DFT results

HSE06 run on YGa4ScN6 (C2/m, no. 12) finished: mean distance from Y to its 6 nearest neighbours = 2.303 Å, mean distance from Ga to its 6 nearest neighbours = 2.172 Å
r2SCAN run on Y2Sc4As3Te3 (P-1, no. 2) finished: mean distance from Y to its 6 nearest neighbours = 2.952 Å
r2SCAN run on β-Y2Si2O7 finished: mean distance from Y to its 6 nearest neighbours = 2.272 Å